First-principles data

TaMo [I41/amd]
functional: LDA
density of states within about 0.4 eV of the Fermi energy: 0.818 states/eV per atom

ordered Ta0.25Nb0.75S2 [C2/m], at 5 GPa
functional: GGA-PBEsol
density of states within about 0.4 eV of the Fermi energy: 0.573 states/eV per atom

GeHfNbO8Si [Cm]
functional: vdW-DF
density of states within about 0.4 eV of the Fermi energy: 0.245 states/eV per atom

BrNTa [P-3m1], +3% (0001) biaxial strain
functional: GGA-PBE
density of states within about 0.4 eV of the Fermi energy: 0.538 states/eV per atom

Te3Tl5 [I4/mcm], -1% (100) biaxial strain
functional: GGA-PBEsol
density of states within about 0.4 eV of the Fermi energy: 0.309 states/eV per atom
strain-induced change in total energy: 1.193 meV per atom
half-trace of the in-plane stress tensor (compression negative): -0.623 GPa

CNb3S2 [P-3m1], at 12 GPa
functional: GGA-PBE
density of states within about 0.4 eV of the Fermi energy: 0.653 states/eV per atom

Al2C2NbTi3 [P-3m1], ordered P-3m1 structure with 0% unlike-atom pairs
functional: LDA
density of states within about 0.4 eV of the Fermi energy: 0.360 states/eV per atom
energy relative to the ordered P3m1 structure: 12.03 meV per atom

Co2Ni3Si10 [I4/mmm]
functional: BLYP
density of states within about 0.4 eV of the Fermi energy: 0.230 states/eV per atom

Ga4Ti5 [P63/mcm], under uniaxial strain of +3% in the [0001] direction
functional: GGA-PBEsol
density of states within about 0.4 eV of the Fermi energy: 1.069 states/eV per atom
strain-induced change in total energy: 7.360 meV per atom
uniaxial stress (tension positive): 5.417 GPa

Ca3Ge8La [P-4m2]
functional: PBE+D3
density of states within about 0.4 eV of the Fermi energy: 0.323 states/eV per atom

NbO2 [Pbca], +2% biaxial strain in the (001) plane
functional: GGA-PBEsol
density of states within about 0.4 eV of the Fermi energy: 0.577 states/eV per atom

Ti4Nb3Al9 [P4/mmm], -3% biaxial strain in the (001) plane, other dimensions held
functional: GGA-PBEsol
density of states within about 0.4 eV of the Fermi energy: 0.609 states/eV per atom
half-trace of the in-plane stress tensor (compression negative): -10.44 GPa

VAlO3 [R3c], no spin
functional: r²SCAN
density of states within about 0.4 eV of the Fermi energy: 0.988 states/eV per atom

Pt3Se8V [P-3m1]
functional: GGA-PBE
density of states within about 0.4 eV of the Fermi energy: 0.380 states/eV per atom
spin polarisation of the electronic states near the Fermi level: 43.55 %
largest atomic spin magnetic moment: 2.066 μ_B

molybdenum(IV) telluride [Pa-3], at 1.5 GPa
functional: LDA
density of states within about 0.4 eV of the Fermi energy: 0.986 states/eV per atom
spin polarisation of the electronic states near the Fermi level: -20.41 %
largest atomic spin magnetic moment: 1.260 μ_B

Re2S7SeSn2 [P3m1], +2% (0001) biaxial strain
functional: PBE+D3(BJ)
density of states within about 0.4 eV of the Fermi energy: 0.319 states/eV per atom
strain-induced change in total energy: 11.32 meV per atom
half-trace of the in-plane stress tensor (compression negative): 4.521 GPa

AsGa2N [Cm], -1% (001) biaxial strain
functional: GGA-PBEsol
density of states within about 0.4 eV of the Fermi energy: 0.095 states/eV per atom
strain-induced change in total energy: 1.796 meV per atom
half-trace of the in-plane stress tensor (compression negative): -1.727 GPa

Al2FeLa3O9 [P4/mmm]
functional: LDA
density of states within about 0.4 eV of the Fermi energy: 0.191 states/eV per atom
spin polarisation of the electronic states near the Fermi level: -45.59 %

Mg2Cu2SiGeO8 [Imm2]
functional: GGA-PBEsol
density of states within about 0.4 eV of the Fermi energy: 0.311 states/eV per atom
spin polarisation of the electronic states near the Fermi level: -75.32 %
largest atomic spin magnetic moment: 0.599 μ_B

As3GaIn2 [Cmcm]
functional: vdW-DF-C09
density of states within about 0.4 eV of the Fermi energy: 0.483 states/eV per atom

TiMo2NiGe8 [Pm]
functional: GGA-PBEsol
density of states within about 0.4 eV of the Fermi energy: 0.368 states/eV per atom

LaOs4Sb12 [Im-3], at 6 GPa
functional: GGA-PBE
remark: doubtful
density of states within about 0.4 eV of the Fermi energy: 0.314 states/eV per atom

TiTaNbCo9 [P4mm], -1.5% biaxial strain in the (110) plane
functional: GGA-PBEsol
density of states within about 0.4 eV of the Fermi energy: 1.119 states/eV per atom
strain-induced change in total energy: 9.002 meV per atom
half-trace of the in-plane stress tensor (compression negative): -8.313 GPa

Sr5Ge3H [I4/mcm], on the lattice of Ca5Ge3H
functional: r²SCAN
remark: doubtful
density of states within about 0.4 eV of the Fermi energy: 0.447 states/eV per atom

Cl4LiV [I41md]
functional: GGA-PBE
remark: doubtful
density of states within about 0.4 eV of the Fermi energy: 0.506 states/eV per atom
spin polarisation of the electronic states near the Fermi level: 100 %

BInN2 [R3]
functional: LDA
remark: doubtful
density of states within about 0.4 eV of the Fermi energy: 0.067 states/eV per atom

CaMgO8Pt6 [Pm-3]
functional: LAK
density of states within about 0.4 eV of the Fermi energy: 0.174 states/eV per atom

Bi2Se [P-3m1], +0.5% (0001) biaxial strain
functional: r²SCAN+D3(BJ)
density of states within about 0.4 eV of the Fermi energy: 0.489 states/eV per atom
strain-induced change in total energy: 0.459 meV per atom
half-trace of the in-plane stress tensor (compression negative): 0.324 GPa

CCrNTi [Pm]
functional: GGA-PBEsol
remark: doubtful: two programs disagree under PBEsol
density of states within about 0.4 eV of the Fermi energy: 0.362 states/eV per atom

AgS2Ti [C2/m]
functional: GGA-PBEsol
density of states within about 0.4 eV of the Fermi energy: 0.388 states/eV per atom

elemental iron [I4/mmm]
functional: rSCAN
density of states within about 0.4 eV of the Fermi energy: 1.078 states/eV per atom
largest atomic spin magnetic moment: 2.531 μ_B
experiment: Fe (fcc, Fm-3m): ordered moment 0.7 μB (for Fe, metastable fcc phase)

Al4ZrC4 [P-3m1], at 16 GPa
functional: GGA-PBE
density of states within about 0.4 eV of the Fermi energy: 0.120 states/eV per atom